{"formula": "Hf-Zr-Cu compound HfZrCu", "sg": "#46", "xc": "PBEsol", "logarithmic mean energy of the phonons that couple [meV]": 9.0, "London penetration depth without defects [nm]": 90, "coherence length without defects [nm]": 9, "spread of the superconducting gap over the Fermi surface [%]": 32, "product of λ and the phonons' mean square energy [meV²]": 215}
{"formula": "monoclinic copper germanium sulfide", "xc": "r2SCAN+rVV10", "electron effective mass [electron masses]": 0.16}
{"formula": "La4Th", "sg": "R-3m", "xc": "PBEsol", "coherence length without defects [nm]": 31, "product of λ and the phonons' mean square energy [meV²]": 72, "spread of the superconducting gap over the Fermi surface [%]": 25, "London penetration depth without defects [nm]": 74, "logarithmic mean energy of the phonons that couple [meV]": 7.0}
{"formula": "sodium lithium uranium oxide (NaLiUO4)", "sg": "#62", "xc": "r²SCAN", "magnetic moment [μB per atom]": 0.00}
{"formula": "NbNiTl", "sg": "F-43m", "xc": "r2SCAN+rVV10", "magnetic moment [μB per atom]": 0.00}
{"formula": "NaBiTeS", "sg": "R3m", "xc": "vdW-DF3-opt2", "formation energy [eV per atom]": -0.66}
{"formula": "Rb-In compound Rb2In3", "sg": "#139", "xc": "r2SCAN+rVV10", "density [g/cm³]": 4.62, "energy above competing phases [meV/atom]": -18, "cohesive energy [eV/atom]": 2.18}
{"formula": "NaAcGeS4", "sg": "P21", "xc": "r²SCAN", "magnetic moment [μB per atom]": 0.00}
{"formula": "Hg5O2", "sg": "P-1", "case": "temperature: 600, doping: 20", "xc": "a constant relaxation time in r2SCAN", "Seebeck coefficient with 10²⁰ electrons per cm³ at 600 K from the bands alone [μV/K]": -75, "Seebeck coefficient with 10²⁰ holes per cm³ at 600 K from the bands alone [μV/K]": 204}
{"formula": "LiN2", "sg": "P63/mmc", "xc": "r²SCAN", "formation energy [eV per atom]": -0.28}
{"formula": "lithium lutetium arsenide (Li3LuAs2)", "sg": "#164", "xc": "r²SCAN", "theoretical least direct gap [eV]": 1.69}
{"formula": "LaAgSeCl2", "sg": "#63", "xc": "HSE06", "theoretical least direct gap [eV]": 3.41}
{"formula": "Os2VGa", "sg": "I4/mmm", "xc": "r²SCAN", "volume [Å³ per atom]": 13.6}
{"formula": "SrAlGeH", "sg": "#156", "case": "temperature: 300", "xc": "self-consistent phonons (a learned potential corrected by r2SCAN, on DFT's structure as the potential relaxed it when warm)", "lowest static frequency in the superlattice at 300 K by SCPH in a potential corrected to r2SCAN [cm⁻¹]": 47, "static frequency of the softest mode that doubles the cell at 300 K by SCPH in a potential corrected to r2SCAN [cm⁻¹]": 79, "static frequency of the lowest optical mode at Γ at 300 K by SCPH in a potential corrected to r2SCAN [cm⁻¹]": 119, "static frequency of the lowest optical mode at Γ, if it's polar, at 300 K by SCPH in a potential corrected to r2SCAN [cm⁻¹]": 119, "anharmonicity σ at 300 K by SCPH in a potential corrected to r2SCAN": 0.31, "vibrational free energy at 300 K by SCPH in a potential corrected to r2SCAN [meV per atom]": 31.4}
{"formula": "CsN3·H2O", "sg": "#62", "xc": "r²SCAN", "density [g/cm³]": 2.57, "energy above competing phases [meV/atom]": 144, "cohesive energy [eV/atom]": 3.76}
{"formula": "cesium cadmium phosphide (CsCdP)", "sg": "#63", "xc": "HSE06", "theoretical band gap [eV]": 1.24}